K4In4AsP3 [P1, triclinic] | BEEF-vdW (remark: doubtful: it includes the strain energy of another functional's geometry) | enthalpy of mixing ΔH_mix from the C2/m end members KInP and KInAs 1.667 meV per atom